{"formula": "AuCu2In2", "sg": "No. 107", "xc": "PET-OMat-S (machine-learned potential)", "remark": "without LO-TO splitting", "top optical phonon [cm⁻¹]": 174}
{"formula": "Fe3RhSi4", "sg": "No. 146", "xc": "PET-OMat-S (machine-learned potential)", "remark": "without LO-TO splitting", "top optical phonon [cm⁻¹]": 444}
{"formula": "HfMo2", "sg": "Fd-3m", "xc": "rVV10+SOC", "remark": "without LO-TO splitting", "top optical phonon [cm⁻¹]": 335}
{"formula": "Rh5AgP", "sg": "No. 123", "xc": "PET-OMat-S (machine-learned potential)", "remark": "without LO-TO splitting", "top optical phonon [cm⁻¹]": 333}
{"formula": "MnIr2Si", "sg": "No. 225", "xc": "PBEsol", "remark": "without LO-TO splitting", "top optical phonon [cm⁻¹]": 280}
{"formula": "Cd2ZnGe2O7", "sg": "P-421m", "xc": "MACE-MPA-0 (machine-learned potential)", "remark": "without LO-TO splitting", "top optical phonon [cm⁻¹]": 753}
{"formula": "TaAu3Ni", "sg": "C2/c", "xc": "PET-OMat-S (machine-learned potential)", "remark": "without LO-TO splitting", "top optical phonon [cm⁻¹]": 177}
{"formula": "SrAg3Ga", "sg": "No. 107", "xc": "MACE-MPA-0 (machine-learned potential)", "remark": "doubtful: it relaxed to a cell whose proportions differ from the given one's by over 8%; without LO-TO splitting", "top optical phonon [cm⁻¹]": 157}
{"formula": "Ca2IrAlO6", "sg": "No. 12", "xc": "MACE-MPA-0 (machine-learned potential)", "remark": "without LO-TO splitting", "top optical phonon [cm⁻¹]": 704}
{"formula": "Ta12FeOs3", "sg": "No. 139", "xc": "MACE-MPA-0 (machine-learned potential)", "remark": "without LO-TO splitting", "top optical phonon [cm⁻¹]": 197}
{"formula": "WCuAl", "sg": "No. 74", "xc": "EAM (force field)", "remark": "without LO-TO splitting", "top optical phonon [cm⁻¹]": 460}
{"formula": "HgIn4Sb4Te", "sg": "No. 160", "xc": "PET-OMat-S (machine-learned potential)", "remark": "without LO-TO splitting", "top optical phonon [cm⁻¹]": 166}